Calculated properties

- monoclinic Cs3LaF6 (cesium lanthanum fluoride) [P21/c]: DFT (r2SCAN) enthalpy of formation -3.53 eV atom⁻¹
- monoclinic Ti8ON3 [C2/m]: r2SCAN+rVV10 enthalpy of formation -1.63 eV atom⁻¹
- Cd4MnIn2Te8 [I-4m2]: r2SCAN+rVV10 enthalpy of formation -0.49 eV atom⁻¹
- AlScO3 perovskite [Pnma]: PBE0 enthalpy of formation -3.44 eV atom⁻¹
- tetragonal YZrGe (yttrium zirconium germanide) [P4/nmm]: r2SCAN+rVV10 enthalpy of formation -0.82 eV atom⁻¹
- monoclinic Y3PdSi3 (yttrium palladium silicide) [C2/m]: DFT (r2SCAN) enthalpy of formation -0.96 eV atom⁻¹
- monoclinic NiZnP2O7 [P21/c]: r2SCAN+U enthalpy of formation -2.19 eV atom⁻¹
- tetragonal MgCdSn2P4 (magnesium cadmium tin phosphide) [I-4]: HSE06+D3 enthalpy of formation -0.25 eV atom⁻¹
- rhombohedral K3Tl3SnO8 (potassium thallium tin oxide) [R-3m]: DFT (r2SCAN) enthalpy of formation -1.32 eV atom⁻¹
- AgInSiSe4 [I-4]: r2SCAN+rVV10 enthalpy of formation -0.52 eV atom⁻¹
- wolframite WNiO4: r2SCANh enthalpy of formation -2.08 eV atom⁻¹; vs lab value: formation enthalpy = -270.9 kcal/mol, or -1.958 eV/atom (298 K)
- tetragonal intermetallic Hf2Zn [I4/mmm]: r2SCAN+rVV10 enthalpy of formation -0.20 eV atom⁻¹
- CaMgPb [Pnma]: r2SCAN+rVV10 enthalpy of formation -0.57 eV atom⁻¹
- Li5Fe7O12 [C2]: r2SCAN+U enthalpy of formation -1.84 eV atom⁻¹
- tetragonal intermetallic NiPdAl2 [P4/mmm]: DFT (r2SCAN) enthalpy of formation -0.77 eV atom⁻¹
- rhombohedral Au2BiSb3 (gold bismuth antimonide) [R-3]: r2SCAN+rVV10 enthalpy of formation -0.04 eV atom⁻¹
- Ca7BeGe16O40 [P1]: hybrid DFT (HSE06) enthalpy of formation -2.10 eV atom⁻¹
- orthorhombic VSi (vanadium silicide) [Pnma]: DFT (r2SCAN) enthalpy of formation -0.45 eV atom⁻¹
- ZnNiSi2O6 [C2/c]: r2SCAN+rVV10 enthalpy of formation -2.41 eV atom⁻¹
- rhombohedral intermetallic Th2PdZn16 [R3m]: DFT (r2SCAN) enthalpy of formation -0.32 eV atom⁻¹
- tetragonal Ag3GeS4 [I-42m]: r2SCANh enthalpy of formation -0.22 eV atom⁻¹
- orthorhombic intermetallic Y2PdZn [Amm2]: DFT (r2SCAN) enthalpy of formation -0.63 eV atom⁻¹
- 1T-TaTe2 [P-3m1]: r2SCAN+D4 enthalpy of formation -0.40 eV atom⁻¹
- orthorhombic intermetallic YAl [Cmcm]: revTPSS enthalpy of formation -0.43 eV atom⁻¹
- Sc5GeTe4 [C2/m]: DFT (r2SCAN) enthalpy of formation -1.28 eV atom⁻¹
- alpha-P4S4 [C2/c]: r2SCAN+rVV10 enthalpy of formation -0.16 eV atom⁻¹; vs lab value: P4S4 (phase not stated): formation enthalpy = -170.5 kJ/mol, or -0.2209 eV/atom (298 K)
- monoclinic BiBaO3 [C2/m]: DFT (r2SCAN) enthalpy of formation -2.00 eV atom⁻¹
- orthorhombic intermetallic SrMg2Ag [Cmcm]: DFT (r2SCAN) enthalpy of formation -0.20 eV atom⁻¹
- triclinic Na6U2Mo4O21 (sodium uranium molybdenum oxide) [P-1]: DFT (r2SCAN) enthalpy of formation -2.48 eV atom⁻¹
- CaCuO2 [P4/mmm]: r2SCAN+U enthalpy of formation -2.05 eV atom⁻¹
- SrSc15Ge32 [Cm]: DFT (r2SCAN) enthalpy of formation -0.54 eV atom⁻¹
- Ta5Be2As [I4/mcm]: DFT (r2SCAN) enthalpy of formation -0.40 eV atom⁻¹